Q: What does DFT-PBEsol give for an iridium atom occupying a zinc lattice site in sphalerite zinc telluride (1 out of 16) (remark: doubtful: the cell isn't fully relaxed)?
A: The net magnetic moment of the simulation cell (spin only) is 1.889 μ_B and the highest spin moment of any atom is 0.807 μ_B.

Task: estimate the HSE06+D3 result for 3R-Lu$_{2}$CCl$_{2}$.
Answer: V/N 20.7 Å3/atom

Q: What does PBEsol+DMFT give for Ni$_{2}$CuIn$_{2}$ intermetallic (P$\bar{3}$m1)?
A: The largest paramagnetic-state d-shell local moment at long times is 0.065 μ_B and the max. instantaneous d moment is 0.956 μ_B.

Q: What does DFT-PBEsol give for a (110)-oriented surface of cadmium mercury telluride (CdHg$_{2}$Te$_{3}$) (F222) (6.0 Å thick layer)?
A: The mean nearest-neighbor separation is 2.697 Å, the slab thickness d between the centres of the outermost atoms is 6.338 Å and the shortest interatomic distance d$_{min}$ is 2.661 Å.

Q: What does optB86b-vdW give for the (010) surface of Mn (Cmcm) (13.7 Å film) (remark: doubtful: it includes the strain energy of another functional's geometry)?
A: The E$_{surf}$ is 3.60 J/m^2.

Q: What does DFT-PBEsol give for neutral antisite lanthanum on the tellurium sublattice (next to 4 Ca and 2 La) in calcium lanthanum telluride (CaLa$_{4}$Te$_{5}$) (I4/mmm) (50-atom supercell)?
A: The density of electronic states g(E) within roughly 0.4 eV on either side of the Fermi level is 0.666 states/eV per atom.

Q: What does MS-B86bl give for a (100)-oriented surface of TiAu$_{4}$ intermetallic (I4/m) (12.9 Å thick layer)?
A: The density of electronic states g(E) within roughly 0.2 eV on either side of the Fermi level is 0.513 states/eV per atom.

Task: estimate the DFT-HSE06 result for a (100)-oriented surface of silver zinc gallium sulfide (AgZn$_{2}$GaS$_{4}$) (I$\bar{4}$2m) (8.2 Å thick layer).
Answer: calculated minimum vertical band gap 2.605 eV

Task: estimate the DFT-PBEsol result for a cadmium atom occupying a palladium lattice site in VPd$_{3}$ intermetallic (Pm$\bar{3}$m) (1 out of 24) (remark: not the ground state).
Answer: density of electronic states g(E) within roughly 0.4 eV on either side of the Fermi level 0.986 states/eV per atom, electron spin polarization in an energy window around E$_{F}$ 79.84 % and highest spin moment of any atom 1.476 μ_B

Task: estimate the DFT-HSE06 result for a neutral oxygen-site vacancy (next to 3 Sc and 3 Zn) in scandium zinc oxide (Sc$_{2}$Zn$_{2}$O$_{5}$) (P$\bar{3}$m1) (36-atom supercell).
Answer: calculated maximum bandgap in the neighbourhood of the Fermi energy 2.647 eV and calculated highest occupied to lowest unoccupied eigenvalue gap 2.647 eV

Task: estimate the DFT-r2SCAN result for Br2Cl4PtTl2 (No. 139).
Answer: lattice constant a 7.073 Å and unit-cell parameter c 10.05 Å

Q: What does DFT-PBEsol give for the (100) surface of YbFe2Ge2 (I4/mmm) (3.9 Å film)?
A: The highest spin moment of any atom is 1.873 μ_B.

Task: estimate the DFT-HSE06 result for a niobium atom occupying an aluminum lattice site in L12 trinickel aluminide (1 out of 8).
Answer: density of electronic states g(E) within roughly 0.4 eV on either side of the Fermi level 0.222 states/eV per atom, electron spin polarization in an energy window around E$_{F}$ -23.55 % and highest spin moment of any atom 0.323 μ_B

Task: estimate the PET-OMat-S (machine-learned potential) result for an arsenic atom occupying a selenium lattice site in magnesium aluminum selenide (MgAl$_{2}$Se$_{4}$) (I$\bar{4}$2m) (1 out of 20).
Answer: substitutional energy 1.93 eV

Q: What does DFT-r2SCAN give for a (010)-oriented surface of LaCrOSe$_{2}$ (C2/m) (3.9 Å thick layer)?
A: The mean nearest-neighbor separation is 2.202 Å, the slab thickness d between the centres of the outermost atoms is 3.667 Å and the shortest interatomic distance d$_{min}$ is 1.897 Å.

Task: estimate the DFT-HSE06 result for an indium atom occupying a lead lattice site (site 4 of 4) in MgPb$_{4}$S$_{2}$Se$_{3}$ (Cm) (1 out of 12).
Answer: calculated maximum bandgap in the neighbourhood of the Fermi energy 0.702 eV and calculated highest occupied to lowest unoccupied eigenvalue gap 0.000 eV

Task: estimate the PBEsol+D3(BJ) result for silver thallium aluminum sulfide (Ag$_{2}$TlAlS$_{4}$) (I$\bar{4}$) (remark: doubtful: it includes the strain energy of another functional's geometry).
Answer: formation energy per atom -0.47 eV per atom

Q: What does DFT-HSE06 give for a (010)-oriented surface of strontium manganese zirconium nitride (SrMnZrN$_{3}$) (P2$_{1}$/m) (9.9 Å thick layer) (remark: doubtful)?
A: The ionisation energy is 3.23 eV.

Q: What does BEEF-vdW give for a (11$\bar{2}$0)-oriented surface of CaLaAsSe (R3m) (6.4 Å thick layer)?
A: The calculated minimum vertical band gap is 0.423 eV.

Q: What does DFT-PBEsol give for a (100)-oriented film of TiNb$_{2}$Ga$_{2}$ intermetallic (thickness ≈ 14 Å, indices referred to the ordered cell, In substituted for the outermost Ga)?
A: The density of electronic states g(E) within roughly 0.2 eV on either side of the Fermi level is 0.942 states/eV per atom, the electron spin polarization in an energy window around E$_{F}$ is -8.97 % and the highest spin moment of any atom is 0.280 μ_B.

Q: What does DFT-r2SCAN give for Pt2Cu13 (P-1)?
A: The lattice constant a is 5.739 Å, the b is 5.779 Å, the unit-cell parameter c is 6.312 Å, the volumetric mass density is 11.18 g/cm³, the mean nearest-neighbor separation is 2.519 Å and the shortest interatomic distance d$_{min}$ is 2.504 Å.

Task: estimate the DFT-PBEsol result for the (110) surface of CaRu2Ga3 (Cmcm) (18.1 Å film).
Answer: calculated energy band gap 0.00 eV

Task: estimate the HSE12s result for neutral antisite antimony on the arsenic sublattice (next to 2 Al and 2 Ga) in Ga$_{5}$AlAs$_{2}$Sb$_{4}$ (Cm) (36-atom supercell).
Answer: calculated maximum bandgap in the neighbourhood of the Fermi energy 0.659 eV and calculated highest occupied to lowest unoccupied eigenvalue gap 0.659 eV

Q: What does DFT (LDA) give for HfTa$_{5}$W$_{6}$ intermetallic (Immm)?
A: The density of electronic states g(E) within roughly 0.4 eV on either side of the Fermi level is 0.874 states/eV per atom.

Q: What does DFT-r2SCAN give for a (100)-oriented surface of lanthanum gold silver germanide (LaAuAgGe$_{2}$) (I$\bar{4}$m2) (4.4 Å thick layer)?
A: The mean nearest-neighbor separation is 2.707 Å, the slab thickness d between the centres of the outermost atoms is 3.061 Å and the shortest interatomic distance d$_{min}$ is 2.572 Å.

Q: What does DD-RSH-CAM give for a manganese atom occupying a rhodium lattice site in indium rhodium fluoride (InRhF$_{6}$) (R$\bar{3}$) (1 out of 4)?
A: The calculated highest occupied to lowest unoccupied eigenvalue gap is 6.698 eV and the highest spin moment of any atom is 3.795 μ_B.

Q: What does optB88-vdW give for a (11$\bar{2}$0)-oriented surface of cobalt palladium silicide (CoPdSi$_{4}$) (R$\bar{3}$m) (5.8 Å thick layer) (remark: doubtful: it includes the strain energy of another functional's geometry)?
A: The E$_{surf}$ is 1.46 J/m^2.

Task: estimate the DFT-r2SCAN result for a molybdenum atom occupying an aluminum lattice site in D0c Pt$_{3}$Al (1 out of 8).
Answer: lattice constant a 5.508 Å, unit-cell parameter c 7.811 Å, mean dopant-site bond length (CN = 12) 2.740 Å and volumetric strain based on volume per atom 0.375 %

Q: What does DFT-PBEsol give for a bismuth atom occupying a nickel lattice site in H$_{2}$NiC$_{2}$N$_{4}$ (Pnnm) (1 out of 4)?
A: The calculated highest occupied to lowest unoccupied eigenvalue gap is 0.000 eV.

Task: estimate the PBEsol+DMFT result for Hf6NiGa2 (P-62m).
Answer: largest paramagnetic-state d-shell local moment at long times 0.030 μ_B and max. instantaneous d moment 1.068 μ_B

Q: What does DFT-HSE06 give for K2GeI4 (Fmmm)?
A: The calculated energy band gap is 1.42 eV.

Task: estimate the PET-OMat-S (machine-learned potential) result for MoRu$_{4}$Ni$_{3}$ intermetallic (Pmm2).
Answer: formation energy per atom 0.10 eV per atom